ScCo5Si2 [P4/mmm, no. 123] was studied in DFT (PBEsol), where its formation energy per atom equals -0.46 eV per atom.
Within r²SCAN+rVV10, germanium monotelluride [Cmcm, no. 63] is found to have a formation energy per atom of -0.01 eV per atom. Measurements on GeTe (R3m) find a formation enthalpy of -7.8 kcal/mol (298 K).
Pd2AuGaO5 [C2/m, no. 12] was studied in r2SCAN meta-GGA, where its formation energy per atom equals -0.86 eV per atom.
Ra8C3P3 [R-3m, no. 166] was studied in r2SCAN meta-GGA, where its formation energy per atom equals -0.51 eV per atom.
tantalum tetratelluride [P4/nbm, no. 125] was studied in r²SCAN+rVV10, where its formation energy per atom equals -0.18 eV per atom.
CoAlB [I-4m2, no. 119] was studied in r2SCAN meta-GGA, where its formation energy per atom equals -0.27 eV per atom.
Within r2SCAN meta-GGA, TaVWCrAgAl [P4mm] is found to have a formation energy per atom of -0.04 eV per atom.
Within r²SCAN+rVV10, Ag2CuPO4 [P21/c, no. 14] is found to have a formation energy per atom of -1.32 eV per atom.
CrWF7 [C2221, no. 20] was studied in r²SCAN+U+rVV10, where its formation energy per atom equals -2.79 eV per atom.
Sr2MgIn2N4 [P21/c, no. 14] was studied in r2SCAN meta-GGA, where its formation energy per atom equals -0.56 eV per atom.
Within r2SCAN meta-GGA, Cr2Ga3Si [Cmcm, no. 63] is found to have a formation energy per atom of -0.07 eV per atom.
Cu2MoO5 [I41/a, no. 88] was studied in r²SCAN+U, where its formation energy per atom equals -1.32 eV per atom.
Within r2SCAN meta-GGA, Fe2Ru3RhSn2 [Pn-3m, no. 224] is found to have a formation energy per atom of -0.20 eV per atom.
Within r2SCAN meta-GGA, LaYCrO6 [P-1, no. 2] is found to have a formation energy per atom of -3.05 eV per atom.
Within r²SCAN+U, CoFe3In3SnO12 [Cmc21] is found to have a formation energy per atom of -1.77 eV per atom.
Within r2SCAN meta-GGA, ScFeCo [Imma, no. 74] is found to have a formation energy per atom of -0.27 eV per atom.
Within r²SCAN+rVV10, K2NiAs2 [Cmcm, no. 63] is found to have a formation energy per atom of -0.53 eV per atom.
CoVN2 [Pna21] was studied in r2SCAN meta-GGA, where its formation energy per atom equals -0.54 eV per atom.
Within r2SCAN meta-GGA, YSAG (yttrium scandium aluminium garnet) is found to have a formation energy per atom of -3.71 eV per atom.
Within r2SCAN meta-GGA, WNi3Cu2 [Cm, no. 8] is found to have a formation energy per atom of -0.03 eV per atom.
Within r2SCAN meta-GGA, LaCo2Cu3 [Cmmm, no. 65] is found to have a formation energy per atom of -0.03 eV per atom.
Within r²SCAN+U, Lu2VO5 [P212121, no. 19] is found to have a formation energy per atom of -3.40 eV per atom.
Ag2Hg2GeO5 [C2, no. 5] was studied in r²SCAN+rVV10, where its formation energy per atom equals -0.68 eV per atom.
Within r2SCAN meta-GGA, magnesium zirconium trioxide [R-3, no. 148] is found to have a formation energy per atom of -3.36 eV per atom.
FeScGeSe5 [Cm, no. 8] was studied in r²SCAN+rVV10, where its formation energy per atom equals -0.78 eV per atom.
Within r2SCAN meta-GGA, La3Co2C3 [P-62m] is found to have a formation energy per atom of -0.05 eV per atom.
ZnSc2CrO6 [P1, no. 1] was studied in r²SCAN+U, where its formation energy per atom equals -2.88 eV per atom.
Zn2WO5 [P-1] was studied in r²SCAN+rVV10, where its formation energy per atom equals -2.01 eV per atom.
Within r²SCAN+rVV10, LaBi2ScO6 [P1, no. 1] is found to have a formation energy per atom of -2.58 eV per atom.
Fe2SBr2 [Cmcm, no. 63] was studied in r²SCAN+rVV10, where its formation energy per atom equals -0.61 eV per atom.
Ba3YN3 [P21/c] was studied in r2SCAN meta-GGA, where its formation energy per atom equals -0.90 eV per atom.
Zr3Si [P42/n, no. 86] (spin polarization neglected) was studied in r2SCAN meta-GGA, where its formation energy per atom equals -0.60 eV per atom. As measured, Zr3Si (P42/n) has a formation enthalpy of -52 kcal/mol (single crystal, 298.15 K).